beta-Na2ThF6; r²SCAN; avg. on-site spring constant k of Na: 49 N/m; avg. on-site spring constant k of Th: 378 N/m; avg. on-site spring constant k of F: 93 N/m
Sr6Se5S in C2/m; r2SCAN+rVV10; avg. on-site spring constant k of Sr: 79 N/m; avg. on-site spring constant k of Se: 78 N/m; avg. on-site spring constant k of S: 70 N/m
intermetallic TiCu2 in Cmcm, orthorhombic; r²SCAN; avg. on-site spring constant k of Ti: 149 N/m; avg. on-site spring constant k of Cu: 109 N/m
magnesium sulphide (MgS) in R3m, rhombohedral; r²SCAN; avg. on-site spring constant k of Mg: 114 N/m; avg. on-site spring constant k of S: 126 N/m
strontium trisulfide (SrS3) in Aea2, orthorhombic; r2SCAN+rVV10; avg. on-site spring constant k of Sr: 75 N/m; avg. on-site spring constant k of S: 136 N/m
Sr2MnHfSe5 in Cmc21; r2SCAN+rVV10; avg. on-site spring constant k of Sr: 69 N/m; avg. on-site spring constant k of Mn: 114 N/m; avg. on-site spring constant k of Hf: 131 N/m; avg. on-site spring constant k of Se: 102 N/m
ScP3O9 in Cc; r²SCAN; avg. on-site spring constant k of Sc: 271 N/m; avg. on-site spring constant k of P: 1043 N/m; avg. on-site spring constant k of O: 400 N/m
strontium metaantimonate (SrSb2O6) in P63/mcm, hexagonal; r²SCAN; avg. on-site spring constant k of Sr: 100 N/m; avg. on-site spring constant k of Sb: 609 N/m; avg. on-site spring constant k of O: 236 N/m
cobalt vanadium oxide CoVO3 in P-1, triclinic; r2SCAN+U; avg. on-site spring constant k of Co: 170 N/m; avg. on-site spring constant k of V: 371 N/m; avg. on-site spring constant k of O: 211 N/m
erbium ruthenate (Er2Ru2O7) in Fd-3m, cubic; r²SCAN; avg. on-site spring constant k of Er: 194 N/m; avg. on-site spring constant k of Ru: 458 N/m; avg. on-site spring constant k of O: 210 N/m
silver zinc iron fluoride AgZnFeF6 in P-31c, trigonal; r2SCAN+U; avg. on-site spring constant k of Ag: 52 N/m; avg. on-site spring constant k of Zn: 176 N/m; avg. on-site spring constant k of Fe: 330 N/m; avg. on-site spring constant k of F: 110 N/m
spinel Y2ZnSe4; r2SCAN+rVV10; avg. on-site spring constant k of Y: 131 N/m; avg. on-site spring constant k of Zn: 72 N/m; avg. on-site spring constant k of Se: 102 N/m